{"formula": "amorphous In-Ga-Zn oxide (In:Ga:Zn = 5:1:6)", "case": "O atom (bonded to 2 In and 2 Zn; 3.46 Å from the defect) at an O vacancy (charge 0; the missing O was bonded to 2 In and 2 Zn; nearest metals Zn at 1.7 Å, In at 1.8 Å, In at 2.0 Å, Zn at 2.4 Å and Zn at 3.1 Å)", "xc": "DFT (r2SCAN)", "remark": "not checked against measurements; a learned potential made the glass; with the core hole its sign may differ", "initial-state O 1s binding-energy shift (relative to its element's mean in the defect-free film) [eV]": -0.38, "initial-state O 1s binding-energy shift (relative to the same atom without the defect) [eV]": -0.12}
{"formula": "amorphous In-Ga oxide (In:Ga = 1:1)", "case": "O atom (bonded to 3 In and 1 Ga; 3.98 Å from the defect) at interstitial H (charge -1; as H on metal; nearest metals In at 1.7 Å, In at 2.0 Å, Ga at 3.2 Å, Ga at 3.5 Å and In at 3.5 Å)", "xc": "DFT (r2SCAN)", "remark": "not checked against measurements; a learned potential made the glass; usually not the lowest form at this charge; includes a lasting rearrangement of the glass; without the cell's charged background, about 0.2 eV higher per unit of positive charge; with the core hole its sign may differ", "initial-state O 1s binding-energy shift (relative to its element's mean in the defect-free film) [eV]": -0.12, "initial-state O 1s binding-energy shift (relative to the same atom without the defect) [eV]": -0.14}
{"formula": "amorphous InGaZnO4 (cooled at 270 K/ps)", "case": "O atom (bonded to 1 In, 1 Ga and 1 Zn; to 2 In, 1 Ga and 1 Zn without the defect; 1.85 Å from the defect) at interstitial H (charge -1; as a hydroxyl; nearest metals Zn at 2.3 Å, In at 2.5 Å, In at 2.6 Å, In at 2.7 Å and In at 2.9 Å)", "xc": "DFT (r2SCAN)", "remark": "not checked against measurements; a learned potential made the glass; metals trap two of the electrons, and in HSE06 such forms are almost never as stable as charge +1; without the cell's charged background, about 0.2 eV higher per unit of positive charge; with the core hole its sign may differ", "initial-state O 1s binding-energy shift (relative to its element's mean in the defect-free film) [eV]": -0.14, "initial-state O 1s binding-energy shift (relative to the same atom without the defect) [eV]": -1.06}
{"formula": "amorphous indium gallium zinc oxide with an atomic ratio of In:Ga:Zn = 2:1:3", "case": "O atom (bonded to 2 In, 1 Ga and 1 Zn; 3.18 Å from the defect) at interstitial H (charge -1; as H on metal; nearest metals In at 1.7 Å, Ga at 2.6 Å, Zn at 2.7 Å, Ga at 2.8 Å and Zn at 3.1 Å)", "xc": "DFT (r2SCAN)", "remark": "not checked against measurements; a learned potential made the glass; usually not the lowest form at this charge; includes a lasting rearrangement of the glass; without the cell's charged background, about 0.2 eV higher per unit of positive charge; with the core hole its sign may differ", "initial-state O 1s binding-energy shift (relative to its element's mean in the defect-free film) [eV]": 0.45, "initial-state O 1s binding-energy shift (relative to the same atom without the defect) [eV]": -0.04}